Computed values

Q: What does BEEF-vdW give for In1 Sb1 Se1 Te2 in #12?
A: The volume is 32.7 Å³/atom.

Q: What does PET-OMat-S (machine-learned potential) give for the cobalt germanide CoGe$_2$ in #225?
A: The energy relative to the I4/mcm structure is -6.32 meV/atom.